Calculated properties

| formula | symmetry | functional | mean atomic volume [Å3/atom] |
|---|---|---|---|
| orthorhombic HgSiS | No. 31 | r²SCAN | 23.5 |
| rhombohedral ScAlSb2S6 | No. 160 | PET-OMAD-S+D3(BJ) (machine-learned potential) | 20.3 |